{"compound": "IrCoSi4", "space_group": "R-3m, No. 166", "method": "PBE", "enthalpy of formation [eV atom⁻¹]": -0.46}
{"compound": "ordered LuTa0.5Nb0.5O4", "space_group": "P2, No. 3", "system": "neutral tantalum antisite on the lutetium site (site 1 of 2), simulation box of 24 atoms", "method": "PBE", "remark": "doubtful", "largest local spin magnetic moment μ_spin [Bohr magnetons]": 0.257}
{"compound": "InGa2Se2S", "space_group": "Cm, No. 8", "system": "freestanding sheet, N = 2 layers", "method": "PBE+D3(BJ)", "remark": "doubtful", "EA [eV]": 4.16}
{"compound": "ordered Al0.25Ga0.75As0.75P0.25", "space_group": "R3m, No. 160", "method": "PBE", "E_mix (ref. AlGa3P4 and AlGa3As4, both P-43m) [meV/atom]": 5.848}